When chalcopyrite As$_{2}$GeZn is calculated with DFT-r2SCAN, the bulk elastic modulus is 70 GPa. We ran SCAN on ZnWO4 (P2/c) and found that its formation enthalpy is -2.12 eV per atom. When it is measured, the formation enthalpy is -293 kcal/mol (298 K).